Computed values

Crystal; Symmetry; Functional; Result
Rb3ScSb2Te6; C2/m; r2SCAN+rVV10; "bandgap pressure coefficient αP 37.7 meV/GPa; theoretical V(dE_g/dV) -1.20 eV; B 31.8 GPa"
CoNb2(P2O7)3; P21/c; r2SCAN+U; "elastic constant C44 36.9 GPa; elastic constant C55 43.5 GPa; elastic constant C66 48.0 GPa; elastic constant C15 22.1 GPa; elastic constant C25 9.1 GPa; elastic constant C35 22.8 GPa"
Gd2BiO2; I4/mmm; r2SCAN meta-GGA; "5d-projected local density of states at the Fermi level per eV per gadolinium atom 0.056; 4f-projected local density of states at the Fermi level per eV per gadolinium atom 0.009; 6s-projected local density of states at the Fermi level per eV per bismuth atom 0.014; 6p-projected local density of states at the Fermi level per eV per bismuth atom 0.43; 2p-projected local density of states at the Fermi level per eV per oxygen atom 0.010"
MnNi2CuN; P4/mmm; r2SCAN meta-GGA; "free-carrier plasma frequency 2.28 eV; RMS Fermi velocity 2.45 ×10⁵ m/s; resistivity–mean free path product (ρλ) 26.4 ×10⁻¹⁶ Ω m²; lowest plasma frequency ωp 2.19 eV; ħω_p (max) 2.33 eV; resistivity–mean free path product along the best axis 24.4 ×10⁻¹⁶ Ω m²"
Zr3ZnN; Cmcm; r2SCAN meta-GGA; "free-carrier plasma frequency 3.25 eV; RMS Fermi velocity 3.18 ×10⁵ m/s; resistivity–mean free path product (ρλ) 17.2 ×10⁻¹⁶ Ω m²; lowest plasma frequency ωp 1.84 eV; ħω_p (max) 4.67 eV; resistivity–mean free path product along the best axis 9.47 ×10⁻¹⁶ Ω m²"
cubic Sn3RuLa; Pm-3n; r2SCAN meta-GGA; "nearest-neighbour bond length d(Ru–Sn) 2.70 Å; nearest-neighbour bond length d(La–Sn) 3.42 Å"
MnRhIr2; I-4m2; r2SCAN meta-GGA; "average Bader charge of Mn 0.97 e; average Bader charge of Rh -0.16 e; average Bader charge of Ir -0.41 e"
orthorhombic FeCoSr4O8; Cmmm; r2SCAN+U; "electron density-of-states effective mass 1.2 m_0; CB effective density of states at room temperature 3.3e+19 cm^-3; energy offset of the next same-spin conduction band 0.09 eV; E_CBM(opposite spin) − E_CBM 0.50 eV; hole effective mass 0.59 m_0; hole density-of-states effective mass 0.44 m_0"